{"compound": "near-interfacial C atom occupying one Si site in a stack of SiO2 on the polar planes of 4H-SiC", "system": "2.3 Å deep in a-SiO2 on C-face 4H-SiC (000-1), interface 2, 4 O neighbours", "method": "HISS", "remark": "one site in one model; shallow levels aren't counted; includes a wider rearrangement of the stack; involves a charge that breaks a bond of the interface's own", "q(E_F = E_VBM), 4H-SiC [e]": 1, "thermodynamically stable charge state with the Fermi level at the 4H-SiC CBM [e]": -2}